Simulation summary

Q: What does HSE06 give for a neutral S-on-Te antisite (next to 2 Mo and 1 W) in a sheet of WMoS2Te2 (36-atom cell, from the pure elements)?
A: The formation energy is -1.35 eV.

Q: What does TM give for a neutral Pt vacancy in CaPtP (P-3m1) (54-atom cell, from the pure elements) (remark: doubtful: it includes the strain energy of another functional's geometry)?
A: The formation energy is 1.42 eV.

Task: estimate the SevenNet-0 (machine-learned potential) result for a neutral Ag-on-Ga antisite in SrAg2GaSn (Imm2) (25-atom cell, from the pure elements).
Answer: formation energy 0.62 eV

Task: estimate the PBEsol result for a neutral Ta vacancy (next to 1 Ni and 3 Ru) in Ta2RuNiSi2 (R3m) (24-atom cell, from the pure elements).
Answer: formation energy 2.98 eV

Q: What does PBEsol give for a neutral Ti vacancy defect (13-fold site) in hexagonal Ti6FeIn2 (P-62m, hexagonal) (pure-element reservoirs, 27-atom supercell)?
A: The formation energy is 1.97 eV.

Task: estimate the PET-MAD-S 1.6+D3(BJ) (machine-learned potential) result for a neutral Se vacancy defect (site 4 of 4) in orthorhombic NbW2ReSe8 (Imm2, orthorhombic) (pure-element reservoirs, 24-atom supercell).
Answer: formation energy 2.79 eV

Q: What does r²SCAN+SOC give for a neutral Sr vacancy defect (next to 4 As, 2 P and 8 Pd) in orthorhombic Sr2Pd3AsP2 (Immm, orthorhombic) (pure-element reservoirs, 32-atom supercell) (remark: doubtful: it includes the strain energy of another functional's geometry)?
A: The formation energy is 4.10 eV.

Q: What does PBEsol give for a neutral Fr vacancy defect (12-fold site) in cubic Fr3IrF6 (Fm-3m, cubic) (pure-element reservoirs, 40-atom supercell)?
A: The formation energy is 2.16 eV.